DFT results

Calculations on NiPS (space group No. 60) with r²SCAN+rVV10 yield an elastic modulus c11 of 56.1 GPa, an elastic modulus c12 of 32.9 GPa, an elastic modulus c13 of 21.0 GPa, an elastic modulus c22 of 295 GPa, an elastic modulus c23 of 44.8 GPa and an elastic modulus c33 of 344 GPa. Calculations on MoTi3V (space group No. 11) with r²SCAN yield an elastic modulus c11 of 195 GPa, an elastic modulus c12 of 87.4 GPa, an elastic modulus c13 of 84.8 GPa, an elastic modulus c22 of 210 GPa, an elastic modulus c23 of 104 GPa and an elastic modulus c33 of 196 GPa. Calculations on AgAu3Ca (space group No. 63) with r²SCAN (remark: elastically unstable) yield an elastic modulus c11 of 145 GPa, an elastic modulus c12 of 66.1 GPa, an elastic modulus c13 of 42.3 GPa, an elastic modulus c22 of 141 GPa, an elastic modulus c23 of 66.1 GPa and an elastic modulus c33 of 116 GPa. With r²SCAN, we obtain for Hf3Zr3TiN8 (space group R-3m) an elastic modulus c11 of 480 GPa, an elastic modulus c12 of 130 GPa, an elastic modulus c13 of 148 GPa, an elastic modulus c33 of 454 GPa, an elastic modulus c44 of 191 GPa and an elastic modulus c14 of -26.1 GPa. Calculations on BaNi2S4 (space group No. 11) with r²SCAN yield an elastic modulus c44 of 21.0 GPa, an elastic modulus c55 of 25.2 GPa, an elastic modulus c66 of 35.4 GPa, an elastic modulus c15 of -15.0 GPa, an elastic modulus c25 of -11.6 GPa and an elastic modulus c35 of 1.4 GPa. With r²SCAN+U, we obtain for orthorhombic CaO3V (space group No. 62) an elastic modulus c44 of 92.9 GPa, an elastic modulus c55 of 123 GPa and an elastic modulus c66 of 114 GPa. With r²SCAN, we obtain for Fe2NiPd6 (space group Fmmm) an elastic modulus c44 of 91.6 GPa, an elastic modulus c55 of 82.3 GPa and an elastic modulus c66 of 97.0 GPa. Calculations on GeLa8S4Se3 (space group No. 166) with r²SCAN+rVV10 yield an elastic modulus c11 of 131 GPa, an elastic modulus c12 of 41.9 GPa, an elastic modulus c13 of 60.6 GPa, an elastic modulus c33 of 113 GPa, an elastic modulus c44 of 64.1 GPa and an elastic modulus c14 of -27.3 GPa. Calculations on C2H5CuO4P (space group P21/c) with r²SCAN+rVV10 yield an elastic modulus c44 of 14.4 GPa, an elastic modulus c55 of 5.0 GPa, an elastic modulus c66 of 7.3 GPa, an elastic modulus c15 of 4.1 GPa, an elastic modulus c25 of -0.8 GPa and an elastic modulus c35 of -0.3 GPa. Calculations on GeRuV6 (space group No. 200) with r²SCAN yield an elastic modulus c11 of 371 GPa, an elastic modulus c12 of 140 GPa and an elastic modulus c44 of 82.5 GPa. Calculations on NpRb3Se6Sr2 (space group No. 12) with r²SCAN+rVV10 yield an elastic modulus c11 of 59.0 GPa, an elastic modulus c12 of 19.2 GPa, an elastic modulus c13 of 20.3 GPa, an elastic modulus c22 of 58.3 GPa, an elastic modulus c23 of 20.0 GPa and an elastic modulus c33 of 53.7 GPa. With r²SCAN, we obtain for F8KZr2 (space group No. 12) an elastic modulus c11 of 218 GPa, an elastic modulus c12 of 48.2 GPa, an elastic modulus c13 of 38.5 GPa, an elastic modulus c22 of 170 GPa, an elastic modulus c23 of 42.4 GPa and an elastic modulus c33 of 184 GPa. Calculations on MnRhTaO6 (space group P42nm) with r²SCAN+U yield an elastic modulus c11 of 306 GPa, an elastic modulus c12 of 237 GPa, an elastic modulus c13 of 177 GPa, an elastic modulus c33 of 424 GPa, an elastic modulus c44 of 109 GPa and an elastic modulus c66 of 243 GPa. With r²SCAN, we obtain for Pt9Sc2Y (space group No. 123) an elastic modulus c11 of 295 GPa, an elastic modulus c12 of 161 GPa, an elastic modulus c13 of 160 GPa, an elastic modulus c33 of 296 GPa, an elastic modulus c44 of 103 GPa and an elastic modulus c66 of 104 GPa. With r²SCAN+rVV10, we obtain for vanadium oxytrifluoride (space group No. 8) an elastic modulus c46 of 1.9 GPa. With r²SCAN+U, we obtain for ZnCoO(PO4) (space group P-1) an elastic modulus c11 of 197 GPa, an elastic modulus c12 of 76.0 GPa, an elastic modulus c13 of 83.8 GPa, an elastic modulus c22 of 187 GPa, an elastic modulus c23 of 88.5 GPa and an elastic modulus c33 of 205 GPa. With r²SCAN+rVV10, we obtain for CuSr (space group No. 166) an elastic modulus c11 of 57.0 GPa, an elastic modulus c12 of 22.5 GPa, an elastic modulus c13 of 12.3 GPa, an elastic modulus c33 of 36.4 GPa, an elastic modulus c44 of 6.9 GPa and an elastic modulus c14 of 2.6 GPa. Calculations on F3Fe4O5 (space group No. 1) with r²SCAN+U yield an elastic modulus c11 of 173 GPa, an elastic modulus c12 of 113 GPa, an elastic modulus c13 of 127 GPa, an elastic modulus c22 of 325 GPa, an elastic modulus c23 of 116 GPa and an elastic modulus c33 of 197 GPa. Calculations on NaGe6As6 (space group C2/m) with r²SCAN yield an elastic modulus c44 of 9.8 GPa, an elastic modulus c55 of 15.0 GPa, an elastic modulus c66 of 19.1 GPa, an elastic modulus c15 of -1.2 GPa, an elastic modulus c25 of -6.3 GPa and an elastic modulus c35 of 3.6 GPa. Calculations on DyP5 (space group No. 11) with r²SCAN yield an elastic modulus c44 of 40.8 GPa, an elastic modulus c55 of 44.9 GPa, an elastic modulus c66 of 45.2 GPa, an elastic modulus c15 of -16.8 GPa, an elastic modulus c25 of 0.5 GPa and an elastic modulus c35 of -14.0 GPa. Calculations on BiFS (space group No. 62) with r²SCAN+rVV10 yield an elastic modulus c44 of 33.7 GPa, an elastic modulus c55 of 42.5 GPa and an elastic modulus c66 of 55.5 GPa. Calculations on Ta2Pd3S8 (space group Pbam) with r²SCAN yield an elastic modulus c11 of 31.5 GPa, an elastic modulus c12 of 13.4 GPa, an elastic modulus c13 of 8.8 GPa, an elastic modulus c22 of 43.7 GPa, an elastic modulus c23 of 10.7 GPa and an elastic modulus c33 of 148 GPa. Calculations on BNiPd2 (space group No. 51) with r²SCAN yield an elastic modulus c11 of 300 GPa, an elastic modulus c12 of 143 GPa, an elastic modulus c13 of 147 GPa, an elastic modulus c22 of 263 GPa, an elastic modulus c23 of 202 GPa and an elastic modulus c33 of 283 GPa. With r²SCAN+rVV10, we obtain for NbV2S6 (space group C2/m) an elastic modulus c11 of 44.8 GPa, an elastic modulus c12 of 10.5 GPa, an elastic modulus c13 of 38.7 GPa, an elastic modulus c22 of 114 GPa, an elastic modulus c23 of 12.9 GPa and an elastic modulus c33 of 65.4 GPa.